rock-salt strontium oxide in Fm-3m by DFT-PBEsol => vL (polycrystal) 5.827 km/s, transverse wave speed cT in a polycrystalline solid 3.415 km/s, Debye temperature ΘD from the average sound velocity 440.1 K; vs experimental value: longitudinal speed of sound = 5.817 km/s (rock salt, single crystal, 298 K, Hill average from single-crystal constants, ultrasonic pulse), transverse speed of sound = 3.43 km/s (rock salt, single crystal, 300 K, Hill average from single-crystal constants, ultrasonic pulse), Debye temperature = 438.1 K (rock salt, 298 K, from elastic constants, Hill average of single-crystal elastic constants, ultrasonic pulse)
CdHgSe2 (cadmium mercury selenide) in P-4m2 by PET-MAD-S 1.6 (machine-learned potential) => cell volume per atom 29 A^3/atom